Q: What does PBEsol on r2SCAN+rVV10 geometries give for a free-standing (-111) film of 6 cation layers cut from monoclinic (P21/c) ZrO2 (bare, doped with 1 Al for Zr and 1 interstitial H per 44 Å² cell, dopants in the outermost cation layer) (remark: the same calculation in r2SCAN+rVV10 missed its lab check)?
A: The segregation energy from the film's middle (negative if favorable) is -1.126 eV per Al.

Q: What does r2SCAN on r2SCAN+rVV10 geometries give for an m-HfO$_{2}$ (001) slab in vacuum (P21/c, 6 cation layers) (2×1 cell, bare, doped with 1 Al for Hf and 1 interstitial H per 53 Å² cell, dopants in the second cation layer) (remark: the same calculation in r2SCAN+rVV10 missed its lab check)?
A: The segregation energy from the film's middle (negative if favorable) is -0.295 eV per Al.